When bulk CdSnAs2 (chalcopyrite, I-42d) is measured, the band gap is 0.26 eV. When a (11-20)-oriented surface of rhombohedral CdSnAs2 (cadmium tin arsenide) (R-3m, #166) (thickness t = 4.0 Å) is calculated with PBEsol, the computed band gap Eg is 1.1 eV.
We ran HSE06@PBE on a 2D sheet of monoclinic ordered Sn0.5Ge0.5Bi2Te4 (C2/m, #12) (N = 2 layers) and found that its computed band gap Eg is 0.9 eV.
We ran HSE06@PBE on a 2D sheet of trigonal ordered In0.5Ga0.5S (P3m1, #156) (N = 2 layers) and found that its computed band gap Eg is 2.3 eV.
We ran PBE0@PBE on a (0001)-oriented phenacite-type germanium nitride surface (thickness t = 4.6 Å) and found that its valence band maximum below the vacuum level is 7.3 eV.
We ran PBE on monoclinic Pt3ZnNi2 (C2/m, #12) and found that its heat of formation is -0.2 eV atom⁻¹.
When tetragonal ordered Sc0.8In0.2N (I4/m, #87) is calculated with r2SCAN+rVV10 (remark: doubtful: it includes the strain energy of another functional's geometry), the heat of formation is -1.8 eV atom⁻¹.
We ran LDA on a (100)-oriented tetragonal HfSi4C5 surface (I-4, #82) (thickness t = 10.6 Å) (remark: doubtful: it includes the strain energy of another functional's geometry) and found that its surface energy σ is 3.8 J/m^2.
We ran LDA on the (11-20) surface of GaAlP2 (P3m1) (7.6 Å film) and found that its surface energy σ is 0.9 J/m^2.